Calculated properties

Crystal; Space group; Theory; Result
NiBaPF; #129; optPBE-vdW; electronic DOS in a window of about ±0.2 eV centered on the Fermi energy 0.440 states/eV per atom
RbIrS2; R-3m; DFT-PBEsol; V/N 24.5 Å³/atom
AuSrO₂; #123; optPBE-vdW; calculated bandgap energy 0.00 eV
Mg₂SiGePSb₃; #1; PET-OMAD-S (machine-learned potential); V/N 27.8 Å³/atom